DFT results

* Zn at the Σ17 (410)[001] symmetric tilt grain boundary in fcc Cu, substituting for Cu, 1.26 solute atoms per nm²: LAK + Landauer transport (remark: the same calculation in r2SCAN missed its lab check on pure metals' clean boundaries; may not be converged) segregation-induced change in GB specific resistance -0.010 fΩ m², resistance-area product 0.123 fΩ m², mean electron reflectivity 12.3 %, area-normalised Landauer conductance, G/A 0.9935 ×10¹⁵ S/m²
* Cu at a (10-12)[1-210] STGB in hcp Ru, substituting for Ru, 2.92 solute atoms per nm²: r2SCAN + Landauer transport (remark: this method missed its lab check on pure metals' clean boundaries; may not be converged) segregation-induced change in GB specific resistance -0.005 fΩ m², resistance-area product 0.539 fΩ m², mean electron reflectivity 48.4 %, area-normalised Landauer conductance, G/A 0.8975 ×10¹⁵ S/m²
* O at the Σ3 (111)[1-10] STGB in bcc Mo, interstitial, 2.91 solute atoms per nm²: PBEsol + Landauer transport (remark: the same calculation in r2SCAN missed its lab check on pure metals' clean boundaries) segregation-induced change in GB specific resistance -0.011 fΩ m², resistance-area product 0.758 fΩ m², mean electron reflectivity 48.7 %, area-normalised Landauer conductance, G/A 0.6423 ×10¹⁵ S/m²
* Ta substituting for Ni at the Σ3 (112)[1-10] symmetric tilt grain boundary in CsCl-type NiAl, 4.98 solute atoms per nm²: PBEsol + Landauer transport (remark: the same calculation in r2SCAN missed its lab check on pure metals' clean boundaries; may not be converged) segregation-induced change in GB specific resistance 0.922 fΩ m², resistance-area product 1.20 fΩ m², mean electron reflectivity 55.8 %, area-normalised Landauer conductance, G/A 0.4642 ×10¹⁵ S/m²
* Σ9 (221)[1-10] symmetric tilt CSL boundary in a bicrystal of CsCl-type RuAl with hydrogen in interstitial boundary sites, 3.75 solute atoms per nm²: LAK + Landauer transport (remark: the same calculation in r2SCAN missed its lab check on pure metals' clean boundaries; may not be converged) segregation-induced change in GB specific resistance 0.143 fΩ m², resistance-area product 1.04 fΩ m², mean electron reflectivity 59.0 %, area-normalised Landauer conductance, G/A 0.5650 ×10¹⁵ S/m²
* F at the Σ5 (210)[001] symmetric tilt grain boundary of Rh (fcc), interstitial, 1.24 solute atoms per nm²: LAK + Landauer transport (remark: the same calculation in r2SCAN missed its lab check on pure metals' clean boundaries; may not be converged) segregation-induced change in GB specific resistance 0.042 fΩ m², resistance-area product 0.344 fΩ m², mean electron reflectivity 44.9 %, area-normalised Landauer conductance, G/A 1.305 ×10¹⁵ S/m²